Task: estimate the transition-state theory on HSE06-D3(BJ)//r2SCAN+rVV10 result for the reaction NH3(g) → NH2* + H* (dissociative adsorption) at two neighbouring rebonded atoms at a step's foot (bare Si and bare Si) on clean Si(001)-2×1 with rebonded SB steps (4.73 nm² cell) (remark: r2SCAN+rVV10 missed its lab check on barriers; its electronic state is in doubt; other bonds change too; the steps were kept buckled, though a level form with spins is lower in some methods).
Answer: log10 k_ads→TS (k in s⁻¹) at 400 °C 7.7, log10 k_ads→TS (k in s⁻¹) at 600 °C 8.7, log10 k_ads→TS (k in s⁻¹) at 800 °C 9.4 and log10 k_ads→TS (k in s⁻¹) at 1000 °C 9.9

Q: What does transition-state theory on ωB97M-V//r2SCAN+rVV10 give for the reaction O-H* + (O)2SiCl2* → (O)3SiCl* + HCl (later ligand exchange; following O-H* + SiCl4 → O-SiCl3* + HCl and then O-H* + O-SiCl3* → (O)2SiCl2* + HCl; the grafted Si is bonded to two O of the surface) on OH-covered a-SiO2 with 4.1 OH nm⁻² (surface supercell of 1.45 nm²) (remark: r2SCAN+rVV10 missed its lab check on barriers; a higher saddle may lie on the way; may be largely strain; one patch of a glass that a learned potential made)?
A: The log10 of k in 1/s for the activated step at a temperature of 100 °C is -13.9, the log10 of k in 1/s for the activated step at a temperature of 200 °C is -8.4, the log10 of k in 1/s for the activated step at a temperature of 300 °C is -4.9 and the log10 of k in 1/s for the activated step at a temperature of 400 °C is -2.3.

Task: estimate the transition-state theory on r2SCAN+rVV10 result for the reaction O-H* + Hf(NMe2)4 → O-Hf(NMe2)3* + HNMe2 (first ligand exchange) on 4H-SiC(0001), with one OH on each top Si atom (surface supercell of 0.98 nm²) (remark: this method missed its lab check on barriers; a barrierless path may exist; a lower path may exist; on the hexagonally stacked one of this polytype's two terraces).
Answer: log10 k_ads→TS (k in s⁻¹) at 100 °C 11.5, log10 k_ads→TS (k in s⁻¹) at 200 °C 11.8, log10 k_ads→TS (k in s⁻¹) at 300 °C 12.0 and log10 k_ads→TS (k in s⁻¹) at 400 °C 12.1

Task: estimate the transition-state theory on RPBE//r2SCAN+rVV10 result for the reaction H* + H* → H2(g) (recombinative desorption) at the two atoms of one dimer (Si-H and Si-H) on H-terminated Si0.5Ge0.5(001)-(2×1) at the in-plane lattice parameter of Si (−2.0% strain) (surface supercell of 2.36 nm²) (remark: r2SCAN+rVV10 missed its lab check on barriers; one random arrangement of the alloy).
Answer: log10 of k in 1/s for the activated step at a temperature of 400 °C -4.7, log10 of k in 1/s for the activated step at a temperature of 600 °C -0.5, log10 of k in 1/s for the activated step at a temperature of 800 °C 2.1 and log10 of k in 1/s for the activated step at a temperature of 1000 °C 3.9

Q: What does transition-state theory on ωB97M-V//r2SCAN+rVV10 give for the reaction O-H* + Ti(OiPr)4 → O-Ti(OiPr)3* + iPrOH (first ligand exchange) on hydroxylated m-HfO2(001) with 7.6 bridging OH groups per nm² (surface supercell of 1.06 nm²) (remark: r2SCAN+rVV10 missed its lab check on barriers; a lower path may exist; crowded by its periodic images)?
A: The log10 k_ads→TS (k in s⁻¹) at 100 °C is 8.2, the log10 k_ads→TS (k in s⁻¹) at 200 °C is 9.2, the log10 k_ads→TS (k in s⁻¹) at 300 °C is 9.8 and the log10 k_ads→TS (k in s⁻¹) at 400 °C is 10.3.

Q: What does transition-state theory on HSE06-D3(BJ)//r2SCAN+rVV10 give for the reaction GaCl3(g) → GaCl2* + Cl* (dissociative adsorption; the two halves go to opposite ends of two neighbouring dimers) at whichever two nearby dimer atoms give the lowest path (bare Ge and bare Ge) on clean Ge(001)-(2×1) surface (surface supercell of 2.56 nm²) (remark: r2SCAN+rVV10 missed its lab check on barriers; a higher saddle may lie on the way; a lower path may exist)?
A: The log10 k_ads→TS (k in s⁻¹) at 300 °C is 7.5, the log10 k_ads→TS (k in s⁻¹) at 400 °C is 8.2 and the log10 k_ads→TS (k in s⁻¹) at 500 °C is 8.7.

Task: estimate the transition-state theory on RPBE//r2SCAN+rVV10 result for the etch step (*N)SiF3 + HF(g) + NH3(g) → *NH + NH3(g) + SiF4(g) (HF breaking the last Si-N back bond, with NH3 as the proton's relay; once the site has reacted with 2 HF; the site also has a dative bond to *NH2) on amorphous Si3N4 with 4.3 NH2 and 4.3 NH per nm² (at the Si that starts bonded to F at 1.61, F at 1.61, F at 1.63, N at 1.73 and N at 2.15 Å, whose 1.73 Å bond breaks, 1.16 nm² cell) (remark: r2SCAN+rVV10 missed its lab check on barriers; a higher saddle may lie on the way; its edge-sharing tetrahedra may be unusually reactive; one patch of a glass that a learned potential made; one site of one small amorphous model; the surface is metastable, as it has a lower form).
Answer: log10 of the elementary-step rate constant in s⁻¹ from the adsorbed state at T = 25 °C -4.8, log10 of the elementary-step rate constant in s⁻¹ from the adsorbed state at T = 250 °C 2.3 and log10 of the elementary-step rate constant in s⁻¹ from the adsorbed state at T = 600 °C 6.0

Q: What does transition-state theory on HSE06-D3(BJ)//r2SCAN+rVV10 give for the reaction CH3* + H* → CH4(g) (recombinative desorption) at two neighbouring top atoms (Ga-CH3 and Ga-H) on H-terminated GaN(0001) apart from the reaction site (three-quarters of the surface atoms H-terminated, A = 1.05 nm² per cell) (remark: r2SCAN+rVV10 missed its lab check on barriers)?
A: The log10 of k in 1/s for the activated step at a temperature of 700 °C is -0.4, the log10 of k in 1/s for the activated step at a temperature of 900 °C is 1.9 and the log10 of k in 1/s for the activated step at a temperature of 1100 °C is 3.6.